Simulation summary

We ran rev-vdW-DF2 on MoCp(NO) adsorbed on Mo(321) (remark: some starts fell apart, so it may be short-lived) and found that its longest C-C bond length within the adsorbate is 1.52 Å, its C-H bond length within the adsorbate is 1.14 Å, its Mo-N bond length within the adsorbate is 2.07 Å and its N-O bond length within the adsorbate is 1.42 Å.